compound, system, method, remark, "solute binding energy at the most stable site relative to a substitutional site in bulk Cu, negative if bound [eV]"
Mg at the Σ13 (431)[-111] symmetric tilt grain boundary in fcc Cu, one impurity atom per 0.98 nm², RPBE, the same calculation in r2SCAN missed its lab check, -0.64
Mo at the coincidence interface of Cu(111) with Ta-terminated WC-type TaN(0001), "one solute atom per 0.66 nm², matched at 4:3 surface cells, rotated by 30°, TaN strained by -0.6% and -0.6%", RPBE, "not checked against measurements; an idealized interface, with no sites tried inside the TaN", -1.10
Hf at the coincidence-site-lattice (CSL) interface of Cu(111) and trigonal Ta2N(0001) with Ta termination, "areal solute density 1/0.72 nm⁻², commensurate 13:9 surface cells, θ = 13.9°, ε(Ta2N) = -1.2%, -1.2%", GGA-PBEsol, "not checked against measurements; an idealized interface, with no sites tried inside the Ta2N", -0.29
La at the coincidence interface of Cu(111) with Ru(0001), "one solute atom per 0.72 nm², matched at 13:12 surface cells, rotated by 16.1°, Ru strained by -2.7% and -2.7%", GGA-PBEsol, "not checked against measurements; an idealized interface, with no sites tried inside the Ru", -1.14